Si(CH3)2(OC(CH3)(CHC(CH3)(O))) adsorbed on the Co(0001) surface / rev-vdW-DF2 / shortest C–Co bond length between adsorbate and surface 2.00 Å / shortest O–Co bond length between adsorbate and surface 2.01 Å / shortest Si–Co bond length between adsorbate and surface 2.27 Å / maximum C-C bond length within the adsorbate 1.51 Å / largest C-O bond length inside the adsorbate 1.38 Å / O–Si bond length in the adsorbate 1.78 Å
CH3C(N)NCH(CH2)CH2 adsorbed on Al/Co-terminated CoAl(110) / rev-vdW-DF2 / shortest C–Co bond length between adsorbate and surface 2.04 Å / shortest C–Al bond length between adsorbate and surface 2.14 Å / shortest N–Co bond length between adsorbate and surface 1.89 Å / shortest N–Al bond length between adsorbate and surface 1.89 Å / maximum C-C bond length within the adsorbate 1.57 Å / largest C-N bond length inside the adsorbate 1.50 Å
cyclopentadiene adsorbed on Co/Si-terminated CoSi2(110) / rev-vdW-DF2 / shortest C–Co bond length between adsorbate and surface 2.11 Å / shortest C–Si bond length between adsorbate and surface 1.97 Å / maximum C-C bond length within the adsorbate 1.55 Å